{"compound": "Mo substituting for Co at the Σ5 (310)[001] symmetric tilt grain boundary in fluorite CoSi2", "system": "1.12 solute atoms per nm²", "method": "RPBE", "remark": "not checked against measurements; a lower structure may exist; a lower, rearranged form isn't counted", "E_seg at the most stable site vs. the same site type in bulk CoSi2 (negative if bound) [eV]": -1.93}